Calculated properties

With r²SCAN, we obtain for a sheet of Ge4SeS7 (on the lattice of Sn4SeS7) (remark: doubtful) an ionization energy of 6.97 eV.
Calculations on AuAgIn [#194] with GGA-PBEsol yield a formation enthalpy of -0.05 eV per atom.
Calculations on Cu2Mn2PAs [P4mm] with PET-OMat-S (machine-learned potential) yield a formation enthalpy of -0.11 eV per atom.
With MACE-MPA-0 (machine-learned potential), we obtain for BiNbO4 [#65] a bulk modulus B of 158 GPa.
With r²SCAN+D3(BJ), we obtain for In2Ga2SSe3 [#156] (+2% equibiaxial strain in (0001)) a calculated smallest direct gap of 0.703 eV.
With GGA-PBEsol, we obtain for Hf2ZrTiO8 [Cm] an atomic volume of 13.3 A^3/atom.
Calculations on BiMn6CoO12 [#1] with PBE+U yield an atomic volume of 10.8 A^3/atom.
With r²SCAN, we obtain for Cd3Al2Ge3C2 [P-6m2] (at 3 GPa) an atomic volume of 18.3 A^3/atom.
Calculations on ordered RbI0.5Br0.5 [#123] with GGA-PBE yield a calculated smallest direct gap of 3.425 eV.
With PBE+U, we obtain for KCrGe3O8 [#2] a formation enthalpy of -2.14 eV per atom.
With GGA-PBE, we obtain for spinel ZnNi2O4 (+2.4% equibiaxial strain in (111)) (remark: doubtful: the average over energy may be far from the value at the Fermi level itself, and can even change the other way) a degree of spin polarisation around EF of 87.07 %.
With PBE+D3(BJ), we obtain for WMo3S4Se4 [#156] (ε_[11-20] = +3%, uniaxial) an atomic volume of 18.8 A^3/atom.
Calculations on CrZrCN [#8] with GGA-PBE yield an electronic DOS in a window of about ±0.4 eV centered on the Fermi energy of 0.194 states/eV per atom and a largest atomic spin magnetic moment of 2.140 μB.
With PET-OMat-S (machine-learned potential), we obtain for Li2PdIn [#216] (ε_[111] = +2%, uniaxial) an atomic volume of 16.6 A^3/atom.
With PET-OMAD-S (machine-learned potential), we obtain for InGaSb2 [Cm] a G_Hill of 22.33 GPa and an isotropic Young's modulus in the Voigt–Reuss–Hill (VRH) scheme of 57.22 GPa.
Calculations on 21R-SiC (under +6.75% shear between [11-20] and [1-100]) with Tersoff (force field) yield an energy difference ΔE with respect to the unstrained lattice of 26.46 meV per atom and a shear stress of 12.04 GPa.